At the r²SCAN+rVV10 with HSE06 band edges level, Ru(10-10)/hexagonal BN(0001) (remark: this method failed a lab check: a barrier's change between two metals on one substrate) shows an n-type Schottky barrier of 2.33 eV and a p-type Schottky barrier of 3.19 eV. At the r²SCAN+rVV10 with HSE06 band edges level, TiSi2(001) (Fddd)/BaSnO3(110), coincidence cell 2 (remark: this method failed a lab check: a barrier's change between two metals on one substrate) shows an n-type Schottky barrier of -0.350 eV and a p-type Schottky barrier of 2.93 eV.